{"formula": "amorphous InGaZnO4 cooled from the melt at 270 K/ps", "case": "Zn atom (neighbours O at 1.97, 1.99, 2.08, 2.11 and 2.27 Å; H at 1.83 Å; nearest metal Zn at 3.12 Å; 1.83 Å from the defect) at interstitial H (charge 0; as H on metal; nearest metals Zn at 1.8 Å, Ga at 2.0 Å, Zn at 2.7 Å, In at 3.1 Å and Ga at 3.1 Å)", "xc": "r2SCAN meta-GGA", "remark": "a learned potential made the glass; the structure isn't a minimum in HSE06; the isotropic part lacks core polarization; this form is never the stable one in HSE06", "contact hyperfine coupling to the Zn-67 nucleus [MHz]": -49.7, "principal ⁶⁷Zn hyperfine coupling constant of smallest magnitude [MHz]": -36.5, "principal ⁶⁷Zn hyperfine coupling constant of intermediate magnitude [MHz]": -49.0, "principal ⁶⁷Zn hyperfine coupling constant of largest magnitude [MHz]": -63.5}